Computed values

Al7P4Sb3 in R3m; SevenNet-0 (machine-learned potential); lowest zone-centre optic mode frequency (negative when imaginary) 26.25 cm^-1
half-Heusler ZrPtSn; PBEsol; computed minimum direct energy gap 1.617 eV
intermetallic LaTiAu2Zn in I-4m2; SevenNet-l3i5 (machine-learned potential); C44 19.72 GPa; Poisson's ratio (Voigt–Reuss–Hill average) 0.399
chromium tetraboride (CrB4) in Immm, +1.6% uniaxial strain along [100]; r²SCAN; distance from B to its farthest first-shell neighbor 1.860 Å; average strain perpendicular to the loading direction -0.219 %
zinc metastannate (ZnSnO3) in Amm2; vdW-DF-cx (remark: doubtful); hole effective mass mh* harmonically averaged over directions 1.505 m0
InAl3P2As2 in Amm2; HSE06; computed energy gap 1.7 eV
B4PAsSb2 in Pmm2, at 2 GPa; HSE06; unit-cell edge length a 3.469 Å; cell length b 3.471 Å; lattice parameter c 9.873 Å; volumetric mass density 5.484 g/cm3; average distance from each atom to its closest neighbor 2.105 Å; minimum first-shell distance around P 2.029 Å
cesium mercury telluride (Cs2HgTe2) in I4/mmm; GW (G0W0 from PBEsol); computed energy gap 3.1 eV
ordered Nb2In0.5Ga0.5C in P-6m2; HSE06 (remark: doubtful: it includes the strain energy of another functional's geometry); formation energy per atom -0.6 eV/atom
beta-BaHfP2O8; r²SCAN; formation energy per atom -3.2 eV/atom
scandium tantalate (ScTaO4) in I-4m2; OFR2; electron effective mass 0.49 m0
Hf2TiSiC4 in P3m1; HSE06; computed minimum direct energy gap 1.811 eV; hole effective mass mh* harmonically averaged over directions 4.782 m0
intermetallic LiZrRhSn in F-43m, -2.25% biaxial strain in the (001) plane; evGW@r2SCAN; computed minimum direct energy gap 2.056 eV
HfNH in F-43m; PBEsol; lowest zone-centre optic mode frequency (negative when imaginary) 392.8 cm^-1
yttrium hafnium nitride (YHf2N3) in P-3m1, +1% uniaxial strain along [0001]; r²SCAN; lowest zone-centre optic mode frequency (negative when imaginary) 98.67 cm^-1
intermetallic LaYNi4In2 in P-6m2; LDA; atomic volume 17 Å³ per atom
SrZn2Al2 in P4/mmm; HSE06; DOS within ~0.2 eV of EF 0.262 states/eV per atom; Hill-averaged shear modulus GH 46.48 GPa; Young's modulus (Voigt–Reuss–Hill average) 109.6 GPa; C11 126.6 GPa; C12 5.21 GPa; C13 37.64 GPa
tin cadmium zinc oxide (Sn3CdZn2O6) in P3m1; PBEsol (remark: doubtful); average distance from each atom to its closest neighbor 2.092 Å; lattice parameter c 19.57 Å; mean distance between the tin site and the 4 closest atoms 2.332 Å
MoPtNi2 in I-4m2; SevenNet-0 (machine-learned potential) (remark: doubtful: it relaxed to a cell whose proportions differ from the given one's by over 8%); bulk modulus B 212 GPa
gallium monoxide (GaO) in Immm, at 8 GPa; evGW0@r2SCAN; computed energy gap 4.2 eV
barium tin sulfide (Ba2SnS3) in P-3m1; PBEsol; elastic Debye temperature θD 252.0 K
ordered PbS0.2Se0.8 in I4/mmm; MACE-MPA-0 (machine-learned potential); lowest zone-centre optic mode frequency (negative when imaginary) -51.28 cm^-1
InAl5PAs5 in Pmm2; HSE06; computed minimum direct energy gap 2.076 eV
ordered In0.25Ga0.75P0.75Sb0.25 in P3m1, on the lattice of InGa3As3Sb; PBEsol (remark: without LO-TO splitting); ω_max(Γ) 326 cm^-1